Q: What does r²SCAN give for an O atom (bonded to 2 In and 2 Zn; 2.74 Å from the defect) at an O vacancy holding two H (charge 0; as two H on metals; the missing O was bonded to 3 In and 1 Ga; nearest metals Ga at 1.7 Å, In at 2.1 Å, In at 2.3 Å, In at 2.6 Å and Zn at 3.4 Å) in amorphous form of InGaZnO4 (remark: such values missed their lab check; a learned potential made the glass)?
A: The ¹⁷O quadrupole coupling constant (C_Q) is 3.56 MHz and the asymmetry parameter η of the electric field gradient tensor is 0.35.